{"formula": "CdPb₃SSe₃", "sg": "No. 1", "case": "copper substituting for cadmium (Cu_Cd), 1 in every 4 substituted", "xc": "DFT (PBEsol)", "substitution energy [eV]": 1.48}
{"formula": "RuBa₃NaO₆", "sg": "No. 167", "case": "potassium substituting for barium (K_Ba), 1 in every 12 substituted", "xc": "r2SCAN meta-GGA", "remark": "not the ground state", "substitution energy [eV]": 3.60}
{"formula": "Zn2Mo3O8", "sg": "P63mc", "case": "Si substituting for O (next to 2 Mo and 1 Zn), 1 in 16", "xc": "r2SCAN meta-GGA", "remark": "doubtful: the reference from which the result counts may be unsound", "substitution energy [eV]": 3.93}
{"formula": "Pt7Sn", "sg": "Fm-3m", "case": "Ni substituting for Pt (next to 12 Pt), 1 in 28", "xc": "DFT (PBEsol)", "substitution energy [eV]": 0.08}
{"formula": "La₂BaSe₃", "sg": "No. 164", "case": "chlorine substituting for selenium (Cl_Se) (next to 3 Ba and 3 La), 1 in every 12 substituted", "xc": "r2SCAN+SOC", "remark": "doubtful: it includes the strain energy of another functional's geometry", "substitution energy [eV]": 0.63}
{"formula": "braggite Pt₃PdS₄", "case": "selenium substituting for sulfur (Se_S), 1 in every 16 substituted", "xc": "DFT-LDA", "remark": "doubtful: it includes the strain energy of another functional's geometry", "substitution energy [eV]": 0.62}
{"formula": "AlSc₂YO₆", "sg": "No. 146", "case": "tin substituting for aluminum (Sn_Al), 1 in every 4 substituted", "xc": "r2SCAN meta-GGA", "substitution energy [eV]": 5.27}
{"formula": "monoclinic GaTe", "sg": "No. 12", "case": "tin substituting for tellurium (Sn_Te) (site 3 of 3), 1 in every 18 substituted", "xc": "r2SCAN+D3(BJ)-ATM", "remark": "doubtful", "substitution energy [eV]": 2.42}